Calculated properties

* SnPbSi$_6$ [R3m]: DFT (LDA) bulk modulus B 73 GPa
* TiMoS$_4$ [P-6m2]: GFN1-xTB (tight binding) (remark: doubtful: it relaxed to a cell whose proportions differ from the given one's by over 8%) bulk modulus B 54 GPa
* B$_2$NP [P-6m2]: DFT (LDA) bulk modulus B 95 GPa
* YSc2N3 [Immm]: MACE-MPA-0 (machine-learned potential) bulk modulus B 188 GPa
* NiAuIn$_2$ [P2/m]: PET-OMat-S (machine-learned potential) bulk modulus B 87 GPa
* Cd3HgSTe3 [Pm]: PET-OMAD-S (machine-learned potential) bulk modulus B 43 GPa
* LiAg$_2$ [P-3m1]: PET-OMAD-S (machine-learned potential) bulk modulus B 68 GPa
* W$_3$MoO$_{12}$ [P4/mmm]: PET-OMat-S (machine-learned potential) bulk modulus B 213 GPa
* KNaHI [P4mm]: DFT-PBE bulk modulus B 12 GPa
* Hg2ZnSTe2 [P3m1]: MACE-MPA-0+D3(BJ) (machine-learned potential) bulk modulus B 41 GPa
* SrSnHf2O6 [P4/mmm]: SevenNet-l3i5 (machine-learned potential) bulk modulus B 164 GPa
* CSi3 [P-4m2]: GFN1-xTB (tight binding) bulk modulus B 129 GPa